{"compound": "OH-terminated amorphous SiO2 (4.1 OH nm⁻²)", "system": "band of the bend of OH bonded to Si (mixed with the antisymmetric Si-O stretch of OH bonded to Si; motion of the slab's own bonds; the 2nd highest in wavenumber of 4 such; one mode per cell) at the reacting site before the step O-H* + HfCl4 → O-HfCl3* + HCl, 1.5 nm² surface cell", "method": "GGA-PBEsol", "remark": "such values missed their lab check in r2SCAN+rVV10; one small patch, and a learned potential made the glass", "harmonic frequency ω [cm^-1]": 1037}
{"compound": "amorphous In-Ga-Zn oxide (In:Ga:Zn = 2:1:2)", "system": "H atom (of a hydroxyl; nearest O at 0.983 and 1.79 Å; its O has Zn at 1.97 Å (which has 5 O), In at 2.25 Å (6 O)) at interstitial H (charge +1; as a hydroxyl; nearest metals Ga at 2.3 Å, Zn at 2.5 Å, In at 2.5 Å, Ga at 2.6 Å and Zn at 2.9 Å)", "method": "r²SCAN", "remark": "such values missed their lab check, which had only other elements; a learned potential made the glass", "C_Q(²H) [MHz]": 0.236, "η_Q": 0.07}
{"compound": "otherwise H-passivated Si(001)-2×1 surface", "system": "reaction B2H6(g) → BH3* + BH3(g) (dissociative adsorption; one BH3 stays on the Si atom) at the two atoms of one dimer (bare Si and bare Ge), 2.36 nm² supercell", "method": "r2SCAN+rVV10", "zero-point correction to E_ads before reaction [eV]": 0.02, "ZPE correction to the reaction energy, separated reactants → separated products [eV]": -0.17}
{"compound": "an isolated pair of neutral Lu and Ir atoms", "system": "lowest electronic state found", "method": "scalar-relativistic r2SCAN", "highest occupied molecular orbital (HOMO) energy at r = 1 Å [eV]": -2.98, "highest occupied molecular orbital (HOMO) energy at r = 1.1 Å [eV]": -3.01, "highest occupied molecular orbital (HOMO) energy at r = 1.2 Å [eV]": -3.08, "highest occupied molecular orbital (HOMO) energy at r = 1.3 Å [eV]": -3.20, "highest occupied molecular orbital (HOMO) energy at r = 1.4 Å [eV]": -3.36, "highest occupied molecular orbital (HOMO) energy at r = 1.5 Å [eV]": -3.56}
{"compound": "Zr_Si defect in the topmost plane of the Si-terminated (111) surface of CoSi2", "method": "rev-vdW-DF2", "remark": "this method missed its lab check on pure metals; the thin clean slab is slightly more stable with its upper planes slid", "ΔE_sub (Zr from Zr(s), Si to Si(s)) [eV]": 0.04, "segregation energy E_seg with respect to the same type of site at a depth of 6.1 Å (negative if this site is favoured) [eV]": -0.42}
{"compound": "reaction NiCp(NO)* → Ni(cyclo[CCHCHCHCH])(NO)* + H* on Ni/Si-terminated NiSi(111)", "method": "RPBE//rev-vdW-DF2", "remark": "this method puts whole depositions too far uphill", "ΔE_rxn (species adsorbed separately) [eV]": 0.14}
{"compound": "amorphous form of InGaZnO4", "system": "Zn atom (bonded to 3 O and 1 H; to 4 O without the defect; 1.88 Å from the defect) at an O vacancy holding one H (charge +1; as H on metal; the missing O was bonded to 1 In and 3 Zn; nearest metals Zn at 1.9 Å, Zn at 2.0 Å, In at 2.0 Å, Zn at 2.8 Å and Zn at 3.3 Å)", "method": "r²SCAN", "remark": "such values missed their lab check; a learned potential made the glass; includes a lasting rearrangement of the glass", "⁶⁷Zn quadrupolar coupling constant C_Q [MHz]": -23.0, "η_Q": 0.83}
{"compound": "non-crystalline In–Ga–Zn oxide with [In]:[Ga]:[Zn] = 3:1:1", "system": "In atom (bonded to 5 O; 3.76 Å from the defect) at an O vacancy holding two H (charge 0; as two H on metals; the missing O was bonded to 3 In; nearest metals In at 2.0 Å, In at 2.2 Å, In at 2.5 Å, Zn at 2.6 Å and In at 3.6 Å)", "method": "r²SCAN", "remark": "not checked against measurements; a learned potential made the glass; with the core hole its sign may differ", "initial-state In 1s core-level binding energy shift relative to the In average in the defect-free film [eV]": 0.21, "ΔE_B(In 1s, initial state) with respect to the same site in the defect-free cell [eV]": -0.04}
{"compound": "hydroxyl-covered (0001) face of alpha-Al2O3 bearing 15.3 bridged OH groups per square nanometre", "system": "C atom (in C4H13N2Si; bonded to 3 H and N; one of 4 alike) of the adsorbed product of the step O-H* + SiH(NMe2)3 → O-SiH(NMe2)2* + HNMe2, adsorbed at an areal density of 0.73/nm²", "method": "r2SCAN+rVV10", "remark": "the product may have lower forms", "minimum C–H bond length [Å]": 1.09, "largest bonded C–H distance [Å]": 1.10, "bond length d(C-N) [Å]": 1.46, "height z (z = 0 at the top heavy atom of the adsorbate-free surface) [Å]": 3.1}
{"compound": "aqueous conversion of [Fe(C4H5O4)(OH)(H2O)4]⁺ (octahedral, sextet, ligand bound by 1 carboxyl O, protonated at carboxyl O) to [Fe(C4H5O4)(OH)(H2O)3]⁺ (octahedral, sextet, ligand bound by 2 carboxyl O, protonated at carboxyl O)", "system": "balanced by liquid water; ligand, in any protonation state: succinate", "method": "r2SCAN-D4/SMD//B3LYP-D4 with no outer waters", "remark": "not checked against measurements", "ΔG°(25 °C) [kJ mol⁻¹]": 8.5}
{"compound": "non-crystalline In–Ga–Zn oxide with [In]:[Ga]:[Zn] = 5:1:6", "system": "In atom (bonded to 6 O; to 5 O without the defect; 3.78 Å from the defect) at an O vacancy holding one H (charge -1; as H on metal; the missing O was bonded to 3 In; nearest metals In at 1.9 Å, In at 2.2 Å, In at 2.4 Å, In at 2.5 Å and Ga at 3.6 Å)", "method": "LAK on r2SCAN geometries", "remark": "such values missed their lab check, which had only other elements; a learned potential made the glass; it may ionize in a larger cell; metals trap two of the electrons, and in HSE06 such forms are almost never as stable as charge +1; includes a lasting rearrangement of the glass", "¹¹⁵In NQCC (C_Q) [MHz]": -123}
{"compound": "CoPW", "space_group": "Pnma", "system": "r2SCAN-relaxed structure, b < a < c", "method": "HSE06", "ρλ along the a axis at constant λ [×10⁻¹⁶ Ω m²]": 55.3, "resistivity–mean free path product for transport along b, constant-λ approximation [×10⁻¹⁶ Ω m²]": 15.5, "resistivity–mean free path product for transport along c, constant-λ approximation [×10⁻¹⁶ Ω m²]": 26.0, "ρ·λ (constant-MFP model, with ρ taken as 3/Tr σ) [×10⁻¹⁶ Ω m²]": 24.7}